Calculated properties

Within r²SCAN+rVV10, a tetragonal HfH2(101)/rhombohedral Ni3S2(10-11) stack is found to have a W_sep of 2.06 J/m2, a shortest interatomic distance across the interface of 1.67 Å and a work function difference (film minus the substrate) of -0.95 eV.

a tetragonal ThOTe(001)/hexagonal AgCoO2(10-10) stack was studied in r²SCAN+rVV10, where its W_sep equals 0.39 J/m2, its shortest interatomic distance across the interface equals 3.13 Å and its interface dipole equals -0.20 eV.

Cr(110) on TiO2(100) (rutile structure) was studied in r²SCAN+rVV10 (remark: this method failed a lab check: a work of adhesion's change between two substrates), where its W_sep equals 1.84 J/m2, its adhesion work (no more than twice the surface energy of the metal) equals 1.84 J/m2 and its contact angle (CA) equals 114 °.

Within r²SCAN+rVV10, a C49 ZrSi2(010)/cubic Cu3VS4(100) stack (remark: this method failed a lab check: work of separation) is found to have a W_sep of 1.68 J/m2.

Within r²SCAN+rVV10, a film of K(110) on polar orthorhombic hafnia-structured HfO2(210) (remark: this method failed a lab check: a work of adhesion's change between two substrates) is found to have a W_sep of 0.80 J/m2, an adhesion work (no more than twice the surface energy of the metal) of 0.26 J/m2 and a contact angle (CA) of 0 °.

Within r²SCAN+rVV10, a trigonal Pr2O2Se(0001)/cubic SrF2(111) stack is found to have a W_sep of 1.50 J/m2, a shortest interatomic distance across the interface of 2.41 Å and an interface dipole of 0.05 eV.

Within r²SCAN+rVV10, a chalcopyrite MgGeP2(001)/tetragonal CdGeAs2(100) stack is found to have a W_sep of 2.20 J/m2, a shortest interatomic distance across the interface of 2.32 Å and an interface dipole of 0.55 eV.

a cubic SrCl2(111)/cubic PbS(111) stack was studied in r²SCAN+rVV10, where its W_sep equals 0.18 J/m2, its shortest interatomic distance across the interface equals 3.44 Å and its interface dipole equals 0.21 eV.

Within r²SCAN+rVV10, Fm-3m Cu(100) on Pm-3m Ti3AlC(100) is found to have a W_sep of 3.06 J/m2, a shortest interatomic distance across the interface of 1.99 Å and a work function difference (film minus the substrate) of 0.10 eV.

Within r²SCAN+rVV10, Fd-3m Ge(110) on Cmcm BaCu4S3(011) is found to have a W_sep of 1.17 J/m2, a shortest interatomic distance across the interface of 2.28 Å and an interface dipole of 0.73 eV.

R-3c Ga2O3(01-12) on I4/mmm K2HgO2(101) was studied in r²SCAN+rVV10, where its W_sep equals 1.00 J/m2, its shortest interatomic distance across the interface equals 1.92 Å and its interface dipole equals 4.23 eV.

a rhombohedral CuInO2(01-12)/rhombohedral ZnPdF6(12-32) stack was studied in r²SCAN+rVV10, where its W_sep equals 1.14 J/m2, its shortest interatomic distance across the interface equals 1.94 Å and its interface dipole equals -3.13 eV.

Within r²SCAN+rVV10, an orthorhombic Cu3Sn(100)/trigonal HfS2(0001) stack (remark: this method failed a lab check: work of separation) is found to have a W_sep of 0.37 J/m2.

a film of Mo(110) on corundum-structured In2O3(01−12) was studied in r²SCAN+rVV10 (remark: the interface didn't stay intact; this method failed a lab check: a work of adhesion's change between two substrates), where its W_sep equals 2.92 J/m2, its adhesion work (no more than twice the surface energy of the metal) equals 2.92 J/m2 and its contact angle (CA) equals 98 °.

a film of Tl(0001) on AlF3(11−20) was studied in r²SCAN+rVV10 (remark: this method failed a lab check: a work of adhesion's change between two substrates), where its W_sep equals 0.21 J/m2, its adhesion work (no more than twice the surface energy of the metal) equals 0.21 J/m2 and its contact angle (CA) equals 123 °.

Within r²SCAN+rVV10, a cubic Cu3Au(100)/triclinic Nb2Se9(001) stack (remark: this method failed a lab check: work of separation) is found to have a W_sep of 2.04 J/m2.

Within r²SCAN+rVV10, Au(111) on CaWO4(112) (scheelite structure) (remark: this method failed a lab check: a work of adhesion's change between two substrates) is found to have a W_sep of 0.49 J/m2, an adhesion work (no more than twice the surface energy of the metal) of 0.49 J/m2 and a contact angle (CA) of 127 °.

Within r²SCAN+rVV10, a tetragonal HfH2(101)/rutile RuO2(101) stack is found to have a W_sep of 3.95 J/m2, a shortest interatomic distance across the interface of 1.68 Å and a work function difference (film minus the substrate) of -1.46 eV.

a cubic LaS(100)/rhombohedral CuGaO2(01-12) stack was studied in r²SCAN+rVV10 (remark: this method failed a lab check: work of separation), where its W_sep equals 1.15 J/m2.

Within r²SCAN+rVV10, a tetragonal PbTiO3(100)/monoclinic As2S3(010) stack is found to have a W_sep of 0.54 J/m2, a shortest interatomic distance across the interface of 2.63 Å and an interface dipole of 0.43 eV.

Within r²SCAN+rVV10, a TaN(10-11) [P-6m2]/rhombohedral Sb(0001) stack is found to have a W_sep of 2.37 J/m2, a shortest interatomic distance across the interface of 2.82 Å and a work function difference (film minus the substrate) of 0.31 eV.

Within r²SCAN+rVV10, a rhombohedral CaCO3(21-34)/monoclinic HfSe3(001) stack is found to have a W_sep of 0.25 J/m2, a shortest interatomic distance across the interface of 3.11 Å and an interface dipole of 0.77 eV.

Within r²SCAN+rVV10, a bcc Na(100)/cubic TaC(100) stack is found to have a W_sep of 0.81 J/m2, a shortest interatomic distance across the interface of 2.46 Å and a work function difference (film minus the substrate) of -1.02 eV.

a film of Sb(0001) on LaAlO3(10−14) was studied in r²SCAN+rVV10 (remark: this method failed a lab check: a work of adhesion's change between two substrates), where its W_sep equals 0.39 J/m2 and its adhesion work (no more than twice the surface energy of the metal) equals 0.39 J/m2.